crystal, space group, system, functional, remark, result, expt.
CoCuSi₂ (010), Pmc2₁, 17.3 Å thick layer, LDA, doubtful: it includes the strain energy of another functional's geometry, surface energy per unit area 2.17 J m⁻², -
alpha-Sr2VO4, I4/mmm, -, PBEsol, -, average DOS within approximately ±0.2 eV of the Fermi level 0.337 states/eV per atom; degree of spin polarisation around EF 82.65 %; largest local spin magnetic moment μ_spin 0.745 μ_B, -
Cl₈K₂MnNa₄, I4/mmm, -, PBEsol, doubtful, hole effective mass (harmonic mean over directions) 5.518 mₑ, -
MgSiO3, C2/m, "(100) surface, 12.6 Å film", PBE, -, surface energy per unit area 0.12 J m⁻², -
CdSSe₂Zn₂ (11-20), P3m1, 4.0 Å thick layer, PBEsol+D3, doubtful: it includes the strain energy of another functional's geometry, surface energy per unit area 0.60 J m⁻², -
LiNbO3-type LiO₃Ta, -, -, HSE06@PBE, -, calculated widest gap in the density of states around EF 5.780 eV; calculated HOMO-LUMO gap 5.780 eV, band gap 4.7 eV
C₂N₄Nb₃Ta₃, Cm, -, PET-OMat-S (machine-learned potential), -, polycrystalline shear wave velocity 3.895 km s⁻¹; Debye temperature from elastic constants 565.7 K, -
FeMoP, Pnma, -, optB88-vdW, -, average DOS within approximately ±0.4 eV of the Fermi level 0.815 states/eV per atom, -
InAlGaN3, Pmm2, "neutral Ga vacancy, 24-atom cell, from the pure elements", MACE-MPA-0 (machine-learned potential), -, formation energy E_f 7.30 eV, -
Ni₃Te₂ (010), P2₁/m, 11.5 Å thick layer, r²SCAN, -, E_vac − EF 4.73 eV, -
Al₂Li₃, -, "(10-11)-oriented film, film thickness ~11 Å, {411}-oriented with respect to the parent cubic axes, Cd in place of the outermost Li", rSCAN, -, E_vac − EF 4.21 eV, -
MgZn3Cd2O6, Cm, -, PBE+D3, -, "hole effective mass (harmonic mean over directions) 0.390 mₑ; E_mix (ref. MgZn₅O₆ and MgCd₅O₆, both Cm) 9.500 meV/atom", -